## B4P3Sb (Amm2, #38)
GFN1-xTB (tight binding) results
calculated smallest direct gap: 1.161 eV